{"formula": "AsH3 on H-terminated Si0.5Ge0.5(100)-(2×1), with one H per dimer atom", "case": "non-dissociative adsorption, θ = 0.82 nm⁻²", "xc": "HSE06-D3//r2SCAN+rVV10", "remark": "not checked against measurements; one random arrangement of the alloy", "electronic adsorption energy ΔE_ads, exothermic negative [eV]": -0.33}
{"formula": "sinoite (Si2ON2)", "case": "point defect Cu_i", "xc": "HSE06", "Cu–N nearest-neighbour bond length for charge +1 [Å]": 2.17, "Cu–O nearest-neighbour bond length for charge -1 [Å]": 2.13}
{"formula": "amorphous 4:1:1 indium-gallium-zinc oxide", "case": "O atom (bonded to 4 In; to 3 In without the defect; 2.97 Å from the defect) at interstitial H (charge -1; as H on metal; nearest metals Zn at 1.8 Å, In at 1.8 Å, In at 2.8 Å, Ga at 2.9 Å and In at 3.0 Å)", "xc": "r2SCAN", "remark": "not checked against measurements; a learned potential made the glass; usually not the lowest form at this charge; without the cell's charged background, about 0.2 eV higher per unit of positive charge; with the core hole its sign may differ", "initial-state O 1s core-level binding energy shift relative to the O average in the defect-free film [eV]": -0.26, "change in the atom's initial-state O 1s binding energy on introducing the defect [eV]": -0.11}
{"formula": "isolated Zn⁰–Ir⁰ atom pair", "case": "for the lowest-energy unrestricted determinant found", "xc": "scalar-relativistic ωB97M-V", "remark": "unlike r2SCAN's", "N↑ − N↓ at 2 Å separation": 1}
{"formula": "amorphous 4:2:3 indium-gallium-zinc oxide", "case": "In atom (bonded to 5 O; 3.58 Å from the defect) at interstitial H (charge -1; as H on metal; nearest metals In at 1.9 Å, In at 1.9 Å, Zn at 3.5 Å, Zn at 3.5 Å and In at 3.6 Å)", "xc": "HSE06 on r2SCAN geometries", "remark": "such values missed their lab check, which had only other elements; a learned potential made the glass; usually not the lowest form at this charge; includes a lasting rearrangement of the glass", "¹¹⁵In quadrupolar coupling constant C_Q [MHz]": 345}
{"formula": "I substituting for one Cu atom in the first layer of the Cu(111) surface", "case": "structural relaxation displaces iodine from the site", "xc": "RPBE on rescaled rev-vdW-DF2 geometries", "remark": "the same calculation in rev-vdW-DF2 missed its lab check on pure metals", "substitution energy ΔE_sub (I source: HI gas minus 0.5 H2, Cu sink: solid Cu) [eV]": -0.63, "E_segr from a like site at 4.1 Å depth to this site (negative if exothermic) [eV]": -3.49}
{"formula": "gas-phase dissociation HNEt2 → CH3CHNHCH2CH3 + H", "case": "parent molecule: diethylamine", "xc": "CCSD(T)//ωB97X-D3(BJ)", "remark": "not checked against measurements", "dissociation energy at 0 K [eV]": 3.90}
{"formula": "a-InGaZnO4 (cooling rate 270 K/ps)", "case": "Zn atom (bonded to 4 O; 3.28 Å from the defect) at an O vacancy (charge 0; the missing O was bonded to 2 In and 2 Zn; nearest metals In at 1.4 Å, Zn at 2.0 Å, Zn at 2.0 Å, Zn at 3.3 Å and Ga at 3.3 Å)", "xc": "LAK on r2SCAN geometries", "remark": "such values missed their lab check; a learned potential made the glass; the structure isn't a minimum in HSE06; includes a lasting rearrangement of the glass", "nuclear quadrupole coupling constant C_Q of ⁶⁷Zn [MHz]": -15.0}